Simulation summary

* zircon (ZrSiO$_{4}$), platinum substituting for zirconium (PtZr): DD-RSH-CAM (remark: this charge state isn't settled) nearest-neighbour Pt–O distance, charge state -4 2.09 angstrom, Pt off-site displacement, q = -4 0.71 angstrom